DFT results

We ran r2SCAN meta-GGA on NiCu5Al6 (space group Cmmm) and found that its N(E_F) is 0.19 per eV per atom.
When Cs3Ge2S4 (space group C2/c) is calculated with r2SCAN+rVV10, the N(E_F) is 0.39 per eV per atom.
We ran r2SCAN meta-GGA on Sr2SnGe2 (space group Cmmm) and found that its N(E_F) is 0.29 per eV per atom.
When Nb2Te3 (space group P21/m) is calculated with r2SCAN meta-GGA, the N(E_F) is 0.42 per eV per atom.
When SrAgGa (space group C2/m) is calculated with r2SCAN meta-GGA, the N(E_F) is 0.38 per eV per atom.
We ran r2SCAN meta-GGA on Na2CrPuS4 (space group P2/m) and found that its N(E_F) is 0.053 per eV per atom.
When MoRu2Zn (space group P4/mmm) is calculated with r2SCAN meta-GGA, the N(E_F) is 0.64 per eV per atom.
We ran r2SCAN meta-GGA on cerium disulfide (CeS2) (space group Pnma) and found that its N(E_F) is 0.035 per eV per atom.
When Mg2Zr (space group Cmcm) is calculated with r2SCAN meta-GGA, the N(E_F) is 0.66 per eV per atom.
We ran r2SCAN meta-GGA on La2Pd17 (space group R-3m) and found that its N(E_F) is 1.16 per eV per atom.
We ran r2SCAN meta-GGA on PtInGa3 (space group P21/m) and found that its N(E_F) is 0.27 per eV per atom.
We ran r2SCAN meta-GGA on ScZr2Cu (space group Immm) and found that its N(E_F) is 0.89 per eV per atom.